First-principles data

formula, system, functional, remark, "free-surface segregation energy, ΔE_seg^FS, relative to substitutional solute in bulk Cu, with the solute where cleavage leaves it (negative = segregation favored) [eV]"
vanadium impurity at the CSL Σ3 (112)[1-10] symmetric tilt boundary in face-centred cubic copper, solute coverage of one atom per 0.63 nm², r²SCAN, not checked against measurements, 0.07